First-principles data

Q: What does PBE give for InTm (space group Pm-3m) (remark: 4f moments left out)?
A: The net magnetic moment is 0.00 μB/atom.

Task: estimate the r²SCAN result for BiCuRaS3 (space group Cmcm).
Answer: net magnetic moment 0.00 μB/atom